Relaxed structures from a DFT study of Ge on Si's site near the interface of SiO2 on Si0.75Ge0.25(001) strained to Si

They can include metastable forms and reference structures, such as a clean host or a free molecule. Learned potentials proposed many of the starting structures, and made any amorphous part.

A periodic cell (Ge21H6O69Si112), relaxed in r2SCAN:
208
Lattice="10.8886 0 0 0 10.8886 0 0.5327 0.1803 30.2467" pbc="T T T"
O 2.832 8.212 0.143
O 8.343 2.72 0.251
Si 4.431 4.131 0.637
Si 1.674 7.118 0.591
Si 3.957 9.334 0.609
Si 1.294 1.306 0.708
Si 7.471 7.391 0.75
Si 9.162 9.119 0.738
Si 7.266 1.576 0.764
Si 9.456 3.791 0.84
Si 2.829 5.428 1.839
Si 5.596 8.215 1.93
Si 2.841 0.053 1.954
Si 8.333 5.537 1.963
Si 0.112 8.218 1.963
Si 5.699 2.781 2.056
Si 8.308 10.859 2.093
Si 0.059 2.621 2.183
Si 4.224 1.414 3.318
Si 1.516 4.085 3.315
Si 4.218 6.789 3.251
Si 1.486 9.57 3.335
Si 7.012 4.164 3.396
Si 9.711 6.82 3.37
Si 6.863 9.56 3.401
Si 9.626 1.286 3.52
Si 2.88 8.182 4.644
Si 2.884 2.768 4.707
Ge 5.541 5.456 4.74
Si 8.304 8.195 4.707
Ge 5.515 0.029 4.78
Si 8.319 2.764 4.775
Ge 0.148 5.422 4.752
Ge 0.137 10.83 4.84
Ge 1.542 6.845 6.12
Ge 6.95 6.847 6.145
Si 4.16 9.507 6.133
Ge 1.526 1.407 6.155
Ge 6.935 1.417 6.167
Si 4.197 4.086 6.153
Si 9.667 4.07 6.17
Si 9.617 9.485 6.186
Si 5.551 2.758 7.544
Si 8.306 5.431 7.518
Si 2.868 5.454 7.533
Si 5.543 8.2 7.525
Si 11.007 8.156 7.525
Si 2.85 10.874 7.53
Si 8.293 10.892 7.538
Si 11.01 2.74 7.555
Si 4.191 1.38 8.868
Si 9.633 1.38 8.909
Si 1.504 4.087 8.892
Si 6.95 4.081 8.897
Si 4.198 6.835 8.906
Si 9.653 6.793 8.877
Si 1.478 9.513 8.885
Si 6.917 9.541 8.889
Si 2.868 2.737 10.248
Si 8.294 8.163 10.208
Si 8.288 2.739 10.3
Ge 5.565 5.436 10.278
Ge 11 5.421 10.288
Si 2.839 8.194 10.284
Ge 5.525 10.906 10.276
Ge 10.992 10.868 10.278
Si 9.59 9.486 11.623
Ge 1.532 1.368 11.667
Ge 6.881 1.406 11.728
Si 4.191 4.068 11.665
Si 9.648 4.062 11.701
Ge 1.496 6.813 11.716
Ge 6.966 6.833 11.677
Si 4.156 9.562 11.684
Si 11.04 2.709 13.035
Si 5.542 8.221 12.991
Si 10.93 8.181 13.033
Si 8.23 10.8 12.999
Si 5.472 2.775 13.143
Si 2.904 5.411 13.074
Si 8.316 5.432 13.075
Si 2.852 10.906 13.136
Si 9.645 1.26 14.246
Si 1.563 4.008 14.417
Si 6.917 4.121 14.439
Si 4.257 6.867 14.371
Si 1.422 9.497 14.39
Si 6.865 9.497 14.431
Si 9.626 6.829 14.452
Si 4.15 1.404 14.59
Si 8.294 2.599 15.577
Ge 11.113 5.455 15.703
Si 2.808 8.146 15.704
Si 10.819 10.73 15.694
Ge 5.711 5.671 15.844
Si 8.171 8.114 15.821
Ge 5.567 10.892 15.899
Si 2.941 2.895 16.036
O 0.66 0.783 16.82
Si 9.667 3.99 16.788
Si 7.281 1.149 17.131
Si 4.165 4.543 17.118
Si 1.796 6.562 17.107
Si 3.955 9.592 17.102
Si 9.306 9.648 17.074
H 8.711 4.906 17.415
O 2.227 2.527 17.531
Ge 6.865 7.089 17.542
O 2.981 5.564 17.649
O 8.352 10.888 17.622
H 3.008 10.54 17.759
Si 0.763 1.938 17.916
O 10.511 3.085 17.881
O 6.791 2.016 18.418
O 5.022 3.996 18.392
O 1.069 7.206 18.404
O 9.941 8.928 18.412
Si 5.313 8.55 18.645
Si 6.311 3.378 19.151
O 9.586 6.372 19.199
Si 10.605 7.641 19.17
O 7.555 4.412 19.292
Si 8.011 5.977 19.423
O 5.919 9.848 19.469
O 4.718 7.538 19.796
Ge 11.041 1.27 20.128
O 9.311 1.168 20.567
O 5.823 3.038 20.63
O 11.033 8.09 20.656
O 0.84 10.683 20.839
O 0.621 2.714 20.994
O 7.766 6.362 20.993
Si 5.671 10.4 20.984
O 4.64 0.75 21.086
O 3.243 2.944 21.273
Si 4.58 7.672 21.412
Si 4.694 2.312 21.516
O 7.083 10.9 21.548
Si 10.992 9.436 21.564
O 1.639 5.011 21.67
Si 8.651 0.29 21.761
O 3.055 7.317 21.798
O 5.013 9.178 21.828
O 9.424 9.758 21.826
Si 1.786 3.386 21.853
O 5.527 6.637 22.201
Si 7.033 6.11 22.422
Si 2.36 6.103 22.609
O 7.018 4.544 22.857
O 5.206 2.536 23.038
O 0.826 9.16 22.978
O 8.783 1.017 23.2
O 1.566 2.889 23.373
O 3.51 5.265 23.382
O 7.703 6.974 23.617
O 1.369 6.707 23.727
Si 6.236 3.504 23.837
H 2.058 3.292 24.094
Si 0.679 8.095 24.18
O 10.027 7.782 24.465
Si 8.155 1.218 24.668
O 7.248 2.561 24.666
O 5.401 4.386 24.911
Si 3.978 5.141 24.911
Si 8.604 7.236 24.936
O 7.268 10.8 25.102
O 1.355 8.678 25.511
O 2.813 4.231 25.586
O 4.102 6.603 25.569
O 9.387 1.454 25.691
O 8.759 5.829 25.739
O 7.981 8.371 25.92
O 5.471 8.873 25.95
Si 6.928 9.587 26.132
H 2.846 10.643 26.086
O 0.789 2.723 26.393
Si 4.579 7.705 26.655
Si 2.163 9.478 26.657
Si 10.181 2.253 26.841
Si 2.064 3.591 26.864
O 9.365 3.616 27.196
Si 8.985 5.197 27.212
O 3.27 8.438 27.271
O 3.127 2.629 27.604
O 6.965 10.237 27.625
O 5.28 4.197 27.659
O 1.655 4.809 27.835
O 5.429 6.883 27.779
O 1.122 9.988 27.791
O 10.194 6.036 27.925
O 5.401 1.485 27.967
O 7.614 5.373 28.046
O 10.354 1.205 28.075
Si 4.586 2.849 28.257
Si 6.035 5.481 28.331
Si 6.18 0.263 28.705
Si 0.592 5.554 28.79
Si 11.034 10.8 28.79
O 9.931 9.775 29.408
O 1.381 6.768 29.511
O 5.128 10.213 29.512
H 7.726 7.337 29.561
O 7.238 0.953 29.706
O 4.449 3.135 29.848
O 10.933 4.48 29.86
O 5.788 5.391 29.94
H 2.36 2.448 29.987
O 0.959 0.391 30.099

A periodic cell (Ge21H6O69Si112), relaxed in HSE06:
208
Lattice="10.8886 0 0 0 10.8886 0 0.5327 0.1803 30.2467" pbc="T T T"
O 2.838 8.206 0.171
O 8.34 2.723 0.28
Si 4.438 4.141 0.646
Si 1.682 7.112 0.611
Si 3.961 9.329 0.632
Si 1.299 1.296 0.72
Si 7.266 1.575 0.78
Si 7.481 7.392 0.779
Si 9.172 9.121 0.757
Si 9.455 3.789 0.863
Si 2.841 5.432 1.858
Si 5.602 8.213 1.948
Si 2.836 0.042 1.972
Si 8.335 5.536 1.988
Si 0.116 8.212 1.977
Si 5.696 2.779 2.064
Si 8.31 10.859 2.106
Si 0.065 2.615 2.192
Si 4.221 1.413 3.325
Si 1.522 4.081 3.32
Si 4.223 6.79 3.267
Si 7.01 4.16 3.407
Si 9.714 6.819 3.383
Si 1.487 9.562 3.351
Si 6.868 9.559 3.411
Si 9.627 1.287 3.529
Si 2.886 2.767 4.714
Si 2.884 8.18 4.656
Si 8.307 8.195 4.713
Ge 5.514 0.029 4.784
Si 8.32 2.764 4.78
Ge 0.153 5.417 4.757
Ge 5.542 5.454 4.751
Ge 0.137 10.827 4.849
Ge 1.544 6.841 6.127
Si 4.162 9.507 6.139
Ge 1.528 1.407 6.161
Ge 6.936 1.416 6.171
Si 4.195 4.084 6.16
Si 9.668 4.069 6.173
Ge 6.952 6.847 6.152
Si 9.615 9.483 6.193
Si 5.551 2.758 7.546
Si 8.309 5.429 7.52
Si 2.869 5.451 7.538
Si 5.543 8.201 7.528
Si 11.006 8.155 7.526
Si 2.852 10.872 7.533
Si 8.293 10.89 7.541
Si 11.009 2.74 7.556
Si 4.193 1.38 8.868
Si 9.631 1.38 8.907
Si 1.504 4.085 8.891
Si 6.951 4.08 8.893
Si 4.197 6.836 8.905
Si 9.653 6.794 8.875
Si 1.478 9.511 8.881
Si 6.917 9.54 8.889
Si 2.868 2.736 10.242
Si 8.294 8.164 10.204
Si 8.287 2.738 10.294
Ge 5.566 5.436 10.27
Ge 11.001 5.422 10.284
Si 2.837 8.194 10.278
Ge 5.528 10.907 10.276
Ge 10.99 10.867 10.271
Si 9.59 9.486 11.618
Ge 1.531 1.366 11.659
Ge 6.886 1.406 11.729
Si 4.19 4.067 11.654
Si 9.644 4.062 11.691
Ge 1.496 6.815 11.713
Ge 6.964 6.834 11.67
Si 4.15 9.563 11.676
Si 11.037 2.713 13.019
Si 5.536 8.223 12.977
Si 10.927 8.184 13.027
Si 8.239 10.8 13
Si 5.469 2.776 13.131
Si 2.908 5.413 13.062
Si 8.313 5.431 13.063
Si 2.849 10.904 13.127
Si 9.655 1.268 14.243
Si 1.56 4.011 14.392
Si 6.911 4.124 14.424
Si 9.616 6.831 14.436
Si 4.255 6.87 14.359
Si 1.422 9.498 14.384
Si 6.859 9.496 14.415
Si 4.146 1.404 14.57
Si 8.286 2.601 15.556
Ge 11.107 5.453 15.677
Si 2.806 8.142 15.693
Si 10.814 10.724 15.688
Ge 5.706 5.673 15.832
Si 8.151 8.104 15.801
Ge 5.559 10.889 15.881
Si 2.932 2.894 16.006
Si 9.663 3.986 16.767
O 0.637 0.708 16.878
Si 9.286 9.639 17.042
Si 7.274 1.149 17.106
Si 4.151 4.538 17.094
Si 1.787 6.555 17.086
Si 3.956 9.586 17.091
H 8.722 4.902 17.418
O 2.208 2.497 17.478
Ge 6.86 7.082 17.536
O 2.968 5.555 17.625
O 8.34 10.883 17.588
H 3.011 10.531 17.746
O 10.507 3.061 17.837
Si 0.754 1.918 17.908
O 6.788 2.022 18.388
O 5.013 3.984 18.36
O 1.051 7.197 18.377
O 9.924 8.912 18.37
Si 5.311 8.549 18.642
Si 6.3 3.376 19.126
Si 10.595 7.643 19.143
O 9.577 6.376 19.199
O 7.539 4.413 19.272
Si 8.007 5.97 19.418
O 5.909 9.849 19.461
O 4.723 7.543 19.799
Ge 11.039 1.296 20.137
O 9.317 1.189 20.584
O 5.807 3.038 20.601
O 11.033 8.115 20.617
O 0.833 10.702 20.827
O 0.625 2.732 21.002
O 7.766 6.34 20.99
Si 5.67 10.405 20.973
O 4.638 0.752 21.073
O 3.24 2.945 21.279
Si 4.59 7.681 21.413
Si 4.691 2.312 21.501
Si 10.988 9.448 21.537
O 7.083 10.905 21.527
O 1.647 5.018 21.69
Si 8.647 0.294 21.756
O 3.071 7.317 21.8
O 5.013 9.19 21.822
O 9.422 9.765 21.8
Si 1.79 3.395 21.864
O 5.548 6.664 22.208
Si 7.043 6.112 22.425
Si 2.368 6.116 22.619
O 7.002 4.551 22.867
O 5.214 2.532 23.017
O 0.816 9.166 22.95
O 8.772 0.992 23.208
O 1.57 2.888 23.378
O 3.513 5.282 23.397
O 7.736 6.962 23.616
O 1.377 6.733 23.725
Si 6.227 3.497 23.832
H 2.041 3.303 24.104
Si 0.685 8.121 24.168
O 10.039 7.805 24.478
Si 8.15 1.217 24.672
O 7.243 2.555 24.652
O 5.379 4.353 24.915
Si 3.975 5.135 24.923
Si 8.62 7.247 24.939
O 7.263 10.809 25.126
O 1.372 8.729 25.48
O 2.795 4.243 25.594
O 4.124 6.59 25.585
O 9.384 1.471 25.686
O 8.787 5.849 25.754
O 7.98 8.381 25.912
O 5.475 8.867 25.97
Si 6.926 9.589 26.146
H 2.866 10.663 26.124
O 0.792 2.718 26.408
Si 4.58 7.699 26.667
Si 2.167 9.489 26.658
Si 10.18 2.254 26.842
Si 2.062 3.593 26.875
O 9.374 3.623 27.197
Si 8.996 5.204 27.221
O 3.261 8.429 27.259
O 3.139 2.643 27.606
O 6.953 10.237 27.64
O 5.301 4.193 27.673
O 5.421 6.878 27.797
O 1.114 9.981 27.788
O 1.645 4.797 27.853
O 5.394 1.485 28
O 7.62 5.386 28.042
O 10.199 6.033 27.951
O 10.345 1.192 28.064
Si 4.591 2.857 28.271
Si 6.044 5.482 28.341
Si 6.179 0.263 28.727
Si 0.594 5.547 28.814
Si 11.035 10.798 28.789
O 9.943 9.775 29.429
O 1.395 6.75 29.536
O 5.137 10.214 29.544
H 7.74 7.328 29.593
O 7.24 0.955 29.722
O 4.439 3.159 29.855
O 10.931 4.485 29.887
O 5.804 5.389 29.949
H 2.397 2.438 30.022
O 0.968 0.406 30.082

A periodic cell (Ge21H6O69Si112), relaxed in HSE06:
208
Lattice="10.8886 0 0 0 10.8886 0 0.5327 0.1803 30.2467" pbc="T T T"
O 2.823 8.185 0.181
O 8.328 2.707 0.276
Si 1.665 7.089 0.612
Si 1.286 1.264 0.728
Si 4.402 4.116 0.652
Si 3.94 9.308 0.655
Si 7.251 1.562 0.775
Si 7.463 7.373 0.787
Si 9.151 9.101 0.764
Si 9.446 3.774 0.854
Si 2.823 5.416 1.867
Si 2.824 0.024 1.99
Si 8.327 5.518 1.987
Si 0.101 8.193 1.976
Si 5.589 8.197 1.96
Si 5.681 2.762 2.06
Si 8.294 10.846 2.104
Si 0.058 2.604 2.186
Si 4.215 1.397 3.331
Si 1.51 4.067 3.327
Si 4.211 6.774 3.273
Si 7.001 4.142 3.403
Si 9.706 6.801 3.385
Si 1.472 9.54 3.355
Si 6.859 9.547 3.416
Si 9.618 1.275 3.522
Si 2.883 2.757 4.715
Ge 5.54 5.442 4.75
Si 2.877 8.167 4.662
Si 8.304 8.185 4.712
Si 8.317 2.752 4.78
Ge 0.148 5.406 4.765
Ge 0.127 10.815 4.843
Ge 5.513 10.908 4.792
Ge 1.524 1.391 6.149
Ge 1.543 6.829 6.135
Ge 6.952 6.837 6.146
Si 4.16 9.497 6.143
Ge 6.937 1.407 6.177
Si 4.196 4.074 6.16
Si 9.668 4.055 6.179
Si 9.614 9.473 6.194
Si 5.555 2.756 7.548
Si 2.877 5.442 7.542
Si 8.311 5.426 7.517
Si 5.55 8.193 7.525
Si 11.01 8.151 7.53
Si 2.85 10.87 7.529
Si 8.299 10.883 7.545
Si 11.021 2.723 7.554
Si 4.189 1.38 8.863
Si 9.644 1.369 8.91
Si 1.52 4.065 8.888
Si 6.957 4.082 8.893
Si 4.211 6.83 8.905
Si 9.657 6.789 8.874
Si 1.484 9.512 8.881
Si 6.923 9.533 8.889
Si 8.302 8.16 10.209
Si 2.89 2.738 10.262
Si 8.307 2.747 10.283
Ge 5.581 5.439 10.282
Ge 11.01 5.402 10.261
Si 2.857 8.201 10.267
Ge 5.529 10.91 10.258
Ge 11.002 10.859 10.287
Si 9.601 9.471 11.633
Ge 1.541 1.37 11.67
Ge 6.894 1.419 11.688
Si 4.226 4.069 11.682
Si 9.661 4.065 11.694
Ge 1.52 6.791 11.664
Ge 6.983 6.833 11.689
Si 4.171 9.568 11.672
Si 11.043 2.719 13.032
Si 10.941 8.105 12.994
Si 5.56 8.238 12.986
Si 8.221 10.818 12.963
Si 5.545 2.788 13.148
Si 2.921 5.434 13.054
Si 8.343 5.434 13.085
Si 2.868 10.903 13.123
Si 9.602 1.286 14.216
Si 1.431 9.426 14.299
Si 1.562 4.059 14.385
Si 4.274 6.889 14.359
Si 6.885 9.528 14.414
Si 4.195 1.422 14.539
Si 6.983 4.142 14.49
Si 9.648 6.808 14.484
Si 10.905 10.762 15.542
Si 8.386 2.653 15.67
Si 2.818 8.161 15.691
Ge 11.101 5.42 15.787
Ge 5.784 5.758 15.832
Si 8.281 8.233 15.795
Si 3.039 2.98 15.913
Ge 5.589 10.921 15.887
O 1.089 0.94 16.178
Si 10.088 3.625 16.944
Si 7.313 1.172 17.127
Si 4.215 4.609 17.058
Si 1.821 6.576 17.105
Si 3.965 9.623 17.083
Si 9.44 9.776 17.075
Si 0.826 2.011 17.366
O 2.333 2.618 17.406
Ge 6.94 7.205 17.501
O 3.032 5.606 17.626
O 8.382 10.916 17.623
H 3.025 10.552 17.765
O 5.03 3.985 18.32
H 9.65 3.986 18.305
O 6.818 2.032 18.42
O 1.104 7.214 18.418
O 10.01 8.973 18.387
O 11.21 1.121 18.621
Si 5.339 8.594 18.624
Si 6.331 3.423 19.083
O 7.555 4.492 19.126
O 9.591 6.436 19.181
Si 10.639 7.684 19.15
Si 8.015 6.04 19.376
O 5.93 9.886 19.468
O 4.759 7.572 19.778
Ge 10.909 1.284 20.313
O 5.853 3.136 20.583
O 11.045 8.153 20.641
O 9.217 1.254 20.74
O 0.682 2.816 20.724
O 4.632 0.837 20.989
O 7.754 6.324 20.967
Si 5.618 10.451 20.958
O 0.766 10.768 21.017
O 3.267 3.04 21.214
Si 4.713 2.389 21.438
Si 4.576 7.72 21.385
O 1.617 5.061 21.628
Si 10.925 9.444 21.605
O 7.003 10.914 21.618
Si 1.783 3.441 21.721
O 3.061 7.326 21.764
O 4.908 9.254 21.787
O 9.341 9.739 21.792
Si 8.562 0.265 21.854
O 5.555 6.743 22.208
Si 7.034 6.138 22.411
Si 2.354 6.131 22.583
O 6.968 4.584 22.878
O 5.201 2.558 22.971
O 0.722 9.158 23.024
O 1.451 2.848 23.184
O 8.751 0.91 23.313
O 3.488 5.281 23.361
O 7.757 6.971 23.597
O 1.365 6.727 23.701
Si 6.195 3.512 23.823
H 1.894 3.192 23.963
Si 0.663 8.083 24.217
O 7.205 2.559 24.642
O 10.04 7.734 24.575
Si 8.078 1.203 24.742
O 5.324 4.34 24.907
Si 3.914 5.113 24.899
Si 8.584 7.223 24.964
O 7.159 10.816 25.176
O 2.728 4.202 25.534
O 1.382 8.686 25.509
O 4.048 6.555 25.596
O 9.296 1.45 25.771
O 8.698 5.822 25.78
O 7.937 8.38 25.903
O 5.424 8.824 25.971
Si 6.862 9.563 26.168
H 2.863 10.628 26.156
O 0.748 2.686 26.391
Si 4.535 7.655 26.676
Si 2.156 9.46 26.692
Si 2.021 3.573 26.842
Si 10.147 2.239 26.884
O 9.359 3.618 27.232
Si 8.963 5.194 27.248
O 3.238 8.395 27.302
O 3.11 2.641 27.58
O 5.292 4.159 27.675
O 6.899 10.191 27.667
O 1.605 4.786 27.811
O 5.399 6.838 27.786
O 1.092 9.965 27.803
O 10.174 6.035 27.947
O 5.349 1.457 28.007
O 10.347 1.188 28.107
O 7.6 5.362 28.09
Si 4.555 2.837 28.27
Si 6.018 5.451 28.354
Si 6.142 0.244 28.743
Si 0.575 5.534 28.799
Si 11.017 10.773 28.816
O 9.914 9.751 29.432
O 1.391 6.723 29.527
H 7.716 7.315 29.601
O 5.104 10.207 29.571
O 7.217 0.948 29.713
O 4.392 3.147 29.851
O 10.913 4.465 29.867
H 2.369 2.376 29.991
O 5.761 5.372 29.957
O 0.945 0.353 30.122

A periodic cell (Ge20H6O69Si113), relaxed in r2SCAN:
208
Lattice="10.8886 0 0 0 10.8886 0 0.5327 0.1803 30.2467" pbc="T T T"
O 2.833 8.211 0.143
O 8.342 2.72 0.249
Si 4.439 4.135 0.629
Si 1.677 7.117 0.595
Si 3.958 9.333 0.61
Si 1.299 1.304 0.704
Si 7.474 7.391 0.749
Si 9.165 9.12 0.738
Si 7.266 1.575 0.765
Si 9.456 3.788 0.841
Si 2.834 5.425 1.837
Si 5.597 8.213 1.93
Si 2.841 0.051 1.956
Si 8.334 5.536 1.965
Si 0.113 8.217 1.965
Si 5.699 2.781 2.054
Si 8.307 10.857 2.095
Si 0.057 2.612 2.181
Si 4.223 1.414 3.319
Si 1.516 4.079 3.311
Si 4.219 6.786 3.253
Si 1.486 9.568 3.339
Si 7.012 4.162 3.398
Si 9.712 6.818 3.372
Si 6.864 9.557 3.402
Si 9.624 1.284 3.523
Si 2.88 8.178 4.647
Si 2.882 2.765 4.71
Ge 5.54 5.453 4.743
Si 8.303 8.191 4.71
Si 8.317 2.762 4.777
Ge 0.149 5.417 4.752
Ge 0.136 10.827 4.844
Ge 5.514 10.915 4.781
Ge 1.541 6.84 6.122
Ge 6.948 6.844 6.149
Si 4.16 9.504 6.136
Ge 1.524 1.404 6.16
Ge 6.933 1.413 6.169
Si 4.194 4.082 6.156
Si 9.666 4.067 6.172
Si 9.615 9.481 6.189
Si 5.548 2.754 7.547
Si 2.865 5.449 7.538
Si 8.305 5.426 7.523
Si 5.54 8.196 7.53
Si 11.005 8.151 7.528
Si 2.848 10.869 7.535
Si 8.291 10.888 7.542
Si 11.007 2.737 7.56
Si 4.19 1.375 8.874
Si 9.629 1.375 8.915
Si 1.502 4.083 8.898
Si 6.947 4.076 8.901
Si 4.195 6.83 8.912
Si 9.652 6.79 8.881
Si 1.475 9.507 8.889
Si 6.914 9.537 8.894
Si 8.292 8.159 10.213
Si 2.865 2.731 10.253
Si 8.283 2.733 10.307
Ge 5.561 5.43 10.283
Ge 10.998 5.418 10.294
Si 2.835 8.188 10.29
Ge 5.524 10.901 10.284
Ge 10.988 10.862 10.283
Si 9.588 9.481 11.631
Ge 1.528 1.363 11.672
Ge 6.877 1.4 11.74
Si 4.187 4.06 11.672
Si 9.645 4.057 11.704
Ge 1.493 6.807 11.728
Ge 6.963 6.827 11.68
Si 4.15 9.557 11.69
Si 11.038 2.708 13.04
Si 5.537 8.213 12.992
Si 10.927 8.178 13.045
Si 8.234 10.798 13.011
Si 2.898 5.399 13.085
Si 8.312 5.425 13.079
Si 2.846 10.902 13.143
Si 5.462 2.765 13.155
Si 9.652 1.26 14.258
Si 1.56 3.995 14.434
Si 6.914 4.112 14.442
Si 4.254 6.856 14.373
Si 1.415 9.5 14.404
Si 6.858 9.492 14.43
Si 9.624 6.817 14.457
Si 4.13 1.402 14.607
Si 8.296 2.597 15.582
Ge 11.105 5.438 15.715
Si 2.802 8.135 15.701
Si 10.818 10.736 15.72
Ge 5.695 5.646 15.849
Si 8.16 8.101 15.814
Ge 5.556 10.885 15.898
Si 2.901 2.868 16.084
Si 9.668 3.971 16.815
O 0.613 0.746 16.901
Si 7.272 1.143 17.123
Si 4.148 4.521 17.133
Si 1.793 6.552 17.104
Si 3.947 9.579 17.099
Si 9.287 9.641 17.062
H 8.712 4.91 17.414
Ge 6.862 7.071 17.532
O 2.178 2.497 17.56
O 8.333 10.875 17.621
O 2.978 5.56 17.661
H 3.004 10.523 17.765
O 10.485 3.07 17.919
Si 0.72 1.892 18.025
O 6.792 2.014 18.414
O 5.018 3.995 18.412
O 1.067 7.208 18.399
O 9.924 8.923 18.4
Si 5.316 8.537 18.629
Si 6.318 3.376 19.15
O 9.591 6.378 19.219
Si 10.604 7.65 19.156
O 7.562 4.41 19.295
Si 8.012 5.978 19.417
O 5.913 9.847 19.445
O 4.743 7.528 19.797
Si 11.041 1.29 20.244
O 9.429 1.206 20.605
O 5.855 3.023 20.636
O 11.052 8.136 20.63
O 0.776 10.764 20.802
O 0.705 2.607 20.994
O 7.756 6.364 20.988
Si 5.687 10.405 20.956
O 4.643 0.744 21.091
O 3.282 2.964 21.285
Si 4.6 7.671 21.409
Si 4.723 2.305 21.519
Si 10.988 9.475 21.535
O 7.108 10.95 21.464
O 1.632 4.994 21.645
Si 8.664 0.325 21.747
O 3.067 7.317 21.777
O 5.057 9.177 21.818
O 9.42 9.784 21.812
Si 1.82 3.377 21.853
O 5.528 6.635 22.221
Si 7.04 6.112 22.423
Si 2.347 6.108 22.576
O 7.03 4.546 22.864
O 0.838 9.211 22.943
O 5.231 2.524 23.043
O 8.757 1.044 23.19
O 1.573 2.889 23.369
O 3.479 5.271 23.374
O 7.722 6.979 23.609
O 1.334 6.734 23.661
Si 6.241 3.511 23.843
H 2.034 3.311 24.101
Si 0.684 8.134 24.138
O 10.029 7.847 24.444
Si 8.149 1.23 24.671
O 7.248 2.577 24.69
O 5.387 4.4 24.895
Si 3.963 5.152 24.899
Si 8.623 7.259 24.924
O 7.268 10.806 25.098
O 1.391 8.697 25.461
O 2.803 4.239 25.58
O 4.089 6.615 25.554
O 9.393 1.458 25.68
O 8.808 5.852 25.723
O 7.981 8.378 25.914
O 5.471 8.877 25.943
Si 6.927 9.591 26.129
H 2.851 10.664 26.091
O 0.792 2.723 26.388
Si 4.572 7.711 26.645
Si 2.163 9.49 26.638
Si 10.182 2.258 26.835
Si 2.064 3.594 26.863
O 9.37 3.627 27.181
Si 8.997 5.21 27.198
O 3.264 8.448 27.259
O 3.132 2.632 27.596
O 5.286 4.195 27.646
O 6.964 10.238 27.622
O 1.653 4.808 27.835
O 5.414 6.881 27.768
O 1.096 9.983 27.755
O 10.196 6.041 27.934
O 5.402 1.483 27.962
O 7.612 5.391 28.007
O 10.348 1.21 28.069
Si 4.591 2.85 28.25
Si 6.036 5.484 28.316
Si 6.18 0.262 28.705
Si 0.594 5.553 28.797
Si 11.034 10.801 28.776
O 9.936 9.782 29.409
O 1.386 6.766 29.514
O 5.129 10.212 29.512
H 7.729 7.334 29.56
O 7.238 0.954 29.704
O 4.456 3.139 29.839
O 10.935 4.476 29.861
O 5.8 5.389 29.926
H 2.372 2.461 30.003
O 0.988 0.392 30.065
